Simulation summary

Sr₄IrO₆ (#167), Cl substitutional on O (Cl_O), x_Cl = 4.17% / r2SCAN / lattice constant a: 9.836 Å / lattice constant c: 11.96 Å / mean distance from the doped site to its nearest neighbour: 2.373 Å / change in volume per atom: 2.335 %
LaRu₂NiGa₄ (#166) / SevenNet-l3i5 (machine-learned potential) / shear modulus (Hill average): 35.11 GPa / Young's modulus (Hill average): 96.19 GPa / elastic constant C11: 190.3 GPa / elastic constant C12: 120.0 GPa / elastic constant C13: 86.65 GPa / elastic constant C33: 157.1 GPa
Fr₂ThI₆ (#164) / HISS (remark: doubtful) / hole mass (harmonic mean over directions): 1.151 m_e
TaCo6Al5 (Cmmm), neutral Co vacancy (8-fold site), 36-atom cell / HSE06 / density of states within about 0.4 eV of the Fermi level: 0.287 states/eV per atom / spin polarisation near the Fermi level: 6.67 % / net spin moment of the cell: 12.06 μB / largest spin moment on one atom: 1.140 μB
Pt₃Cu₂ (#83) / BEEF-vdW (remark: doubtful: it includes the strain energy of another functional's geometry) / formation energy: -0.1 eV per atom
RhCo4 (I4/mmm), (110) surface, 7.2 Å film / PBEsol / mean distance to the nearest neighbour: 2.385 Å / distance between the film's outermost nuclei: 5.606 Å / shortest distance between two atoms: 2.344 Å
Sc₄RhPdGa₂ (#166), W substitutional on Sc (W_Sc) (next to 4 Ga, 3 Pd and 1 Rh), substituted fraction x = 1/16 / r2SCAN+SOC / density of states within about 0.4 eV of the Fermi level: 0.561 states/eV per atom
Pb₃Sn₂SeTe₄(100) slab (#139), 4.5 Å slab / HISS (remark: doubtful: it includes the strain energy of another functional's geometry) / surface energy: 0.2 J/m²
Ga12Al9Ge2P19 (P1), close pair / r2SCAN+rVV10 (remark: doubtful: it includes the strain energy of another functional's geometry) / interaction energy of the pair (negative for attraction): -0.082 eV
PbTi₂SnO₆ (#38), Mn substitutional on Ti (Mn_Ti), substituted fraction x = 1/8 / HSE06 / lattice constant a: 3.790 Å / lattice constant b: 7.551 Å / lattice constant c: 9.413 Å / mean distance from the doped site to its 5 nearest neighbours: 1.869 Å / change in volume per atom: -1.496 %
Hf2PtAu, (001) film, about 13 Å thick (on the ordered crystal's own axes) / PBEsol / lattice constant a: 4.337 Å / lattice constant b: 5.514 Å / mean distance to the nearest neighbour: 2.710 Å / height between the outermost atoms: 11.21 Å
RuCo₂Ni₂Al₅ (#38) / r2SCAN+rVV10 / net magnetic moment: 0.1 μB per atom
RuAl2 (I4/mmm), Ni substituting for Al, 1 in 18 / r2SCAN+rVV10 (remark: doubtful) / net spin moment of the cell: 0.111 μB / largest spin moment on one atom: 0.106 μB
Mg₃YZn₃(0001) slab (#176), 6.8 Å slab / N12-SX (remark: doubtful: it includes the strain energy of another functional's geometry) / surface energy: 1.1 J/m²
LiZrPdAl (#216), Mg substitutional on Li (Mg_Li), substituted fraction x = 1/8 / r2SCAN+D3(BJ)-ATM / calculated widest gap near the Fermi level: 0.546 eV / calculated gap between filled and empty levels: 0.000 eV
Ti3FeRh2 (P4/mmm), (110) surface, 8.2 Å film / HSE06 / density of states within about 0.2 eV of the Fermi level: 0.571 states/eV per atom
Y₂GaSi₂(100) slab (#71), 8.0 Å slab / r2SCAN+D3(BJ) / density of states within about 0.2 eV of the Fermi level: 0.495 states/eV per atom
Pd₂AgZn (#225), Co substitutional on Pd (Co_Pd), substituted fraction x = 1/16 / PBEsol (remark: doubtful) / net spin moment of the cell: 0.911 μB
HfZrTi₂Mn₂Ru₂ (#115) / PBEsol / density of states within about 0.4 eV of the Fermi level: 0.838 states/eV per atom / spin polarisation near the Fermi level: -20.18 % / largest spin moment on one atom: 0.394 μB / magnetocrystalline anisotropy (positive for an easy axis): 0.004 meV/atom / magnetocrystalline anisotropy per volume (positive for an easy axis): 0.042 MJ/m³ / orbital moment of the most magnetic element: 0.014 μB
IrGe₂ (#225) / mBEEF / density of states within about 0.4 eV of the Fermi level: 0.422 states/eV per atom
MgPtIn4 (I4/mcm) / PBEsol / volume: 22 Å³ per atom
Pt₃In₂ (#194), Tl substitutional on In (Tl_In) (site 2 of 3), substituted fraction x = 1/16 / HSE06 / substitution energy: 1.0 eV
CoSBr (#12), nanosheet, 1L / LDA / cleavage energy: 0.3 J/m²
VSn2 (P6222), (0001) surface, 12.1 Å film / LDA / net magnetic moment: 0.2 μB per atom